DFT results

bare β-Si3N4(0001), reacted hexafluorobutadiene (split into C2F3 (on N and Si), C2F2 (on N and Si) and F (on Si)), coverage 0.67 per nm² by r2SCAN on r2SCAN+rVV10 geometries (remark: the surface is metastable, as it has a lower form; other products may be lower) → shift of the vacuum level by the adsorbate (relative to the adsorbate-free surface) 0.44 eV
hydroxylated monoclinic HfO2(-111), with 2.3 terminal OH, 2.3 bridging OH and 2.3 H2O per nm², adsorbed product of the step O-H* + InMe3 → O-InMe2* + CH4, coverage 0.76 per nm² by r2SCAN on r2SCAN+rVV10 geometries (remark: the product may have lower forms) → shift of the vacuum level by the adsorbate (relative to the adsorbate-free surface) -0.10 eV
Si(100)-(2×1) with two F atoms per dimer, one at each end, reacted SF6 (split into F4S (with no bond to the surface) and 2 × F (on Si)), θ = 0.85 nm⁻² by r2SCAN on r2SCAN+rVV10 geometries (remark: other products may be lower) → shift of the vacuum level by the adsorbate (relative to the adsorbate-free surface) -0.24 eV